Simulation summary

trigonal CaBiRuO6 (P-31c, no. 163) by r2SCAN => Bi quadrupolar coupling constant CQ (absolute value) 174 MHz, max. NQR freq. (Bi) 28.9 MHz, main component Vzz of the EFG tensor at Ru 1.03 ×10²¹ V/m², EFG asymmetry (Ru) 0.27, Ru quadrupolar coupling constant CQ (absolute value) 11.4 MHz, max. NQR freq. (Ru) 3.39 MHz
C4H16Cl4N2O2Pd (P21/c) by r2SCAN+rVV10 => O quadrupolar coupling constant CQ (absolute value) 8.93 MHz, max. NQR freq. (O) 2.44 MHz
trigonal ordered K1.5Li0.5MoO4 (P-3m1, no. 164) by r2SCAN => Mo quadrupolar coupling constant CQ (absolute value) 2.91 MHz, max. NQR freq. (Mo) 0.872 MHz
monoclinic La4RuGe (C2/c, no. 15) by r2SCAN => Ge quadrupolar coupling constant CQ (absolute value) 31.8 MHz, max. NQR freq. (Ge) 5.23 MHz
monoclinic CsMnTiBr6 (C2, no. 5) by r2SCAN+U+rVV10 => Mn quadrupolar coupling constant CQ (absolute value) 2.53 MHz, max. NQR freq. (Mn) 0.677 MHz, main component Vzz of the EFG tensor at Ti 8.74 ×10²¹ V/m², EFG asymmetry (Ti) 0.25, Ti quadrupolar coupling constant CQ (absolute value) 52.2 MHz, max. NQR freq. (Ti) 11.1 MHz
CsVS2 (C2/c) by r2SCAN+rVV10 => V quadrupolar coupling constant CQ (absolute value) 10.0 MHz, max. NQR freq. (V) 2.14 MHz, main component Vzz of the EFG tensor at S -3.37 ×10²¹ V/m², EFG asymmetry (S) 0.79, S quadrupolar coupling constant CQ (absolute value) 5.66 MHz, max. NQR freq. (S) 3.11 MHz
BaCaPt2Sn4 (Amm2) by r2SCAN => Ca quadrupolar coupling constant CQ (absolute value) 1.65 MHz, max. NQR freq. (Ca) 0.330 MHz
CsNa2Y2(BO3)(PO4)2 (Cmcm) by r2SCAN => Na quadrupolar coupling constant CQ (absolute value) 4.83 MHz, max. NQR freq. (Na) 2.51 MHz, main component Vzz of the EFG tensor at Y 3.01 ×10²¹ V/m², EFG asymmetry (Y) 0.40, main component Vzz of the EFG tensor at B 2.59 ×10²¹ V/m², EFG asymmetry (B) 0.05
rhombohedral La3Zn2Sb3O14 (R-3m, no. 166) by r2SCAN => Sb quadrupolar coupling constant CQ (absolute value) 203 MHz, max. NQR freq. (Sb) 60.8 MHz
La6SbSe3S2 (C2/m) by r2SCAN+rVV10 => S quadrupolar coupling constant CQ (absolute value) 1.05 MHz, max. NQR freq. (S) 0.532 MHz
orthorhombic La3ScIn2 (Cmmm, no. 65) by r2SCAN => In quadrupolar coupling constant CQ (absolute value) 69.7 MHz, max. NQR freq. (In) 11.4 MHz
hexagonal RbScSe2 (P63/mmc, no. 194) by r2SCAN+rVV10 => Sc quadrupolar coupling constant CQ (absolute value) 1.52 MHz, max. NQR freq. (Sc) 0.325 MHz, main component Vzz of the EFG tensor at Se -1.10 ×10²¹ V/m², EFG asymmetry (Se) 0.00
Rb3CuSe2 (R-3c) by r2SCAN+rVV10 => Cu quadrupolar coupling constant CQ (absolute value) 50.8 MHz, max. NQR freq. (Cu) 25.4 MHz, main component Vzz of the EFG tensor at Se 9.65 ×10²¹ V/m², EFG asymmetry (Se) 0.00
monoclinic LaPt2GeSb (P21/m, no. 11) by r2SCAN => Ge quadrupolar coupling constant CQ (absolute value) 28.6 MHz, max. NQR freq. (Ge) 4.75 MHz, main component Vzz of the EFG tensor at Sb 4.36 ×10²¹ V/m², EFG asymmetry (Sb) 0.17, Sb quadrupolar coupling constant CQ (absolute value) 57.2 MHz, max. NQR freq. (Sb) 17.1 MHz
monoclinic PdCuZn6 (C2/m, no. 12) by r2SCAN => Cu quadrupolar coupling constant CQ (absolute value) 7.89 MHz, max. NQR freq. (Cu) 4.28 MHz
tetragonal Sc5Co2Ge (I4/mcm, no. 140) by r2SCAN => Ge quadrupolar coupling constant CQ (absolute value) 19.4 MHz, max. NQR freq. (Ge) 3.23 MHz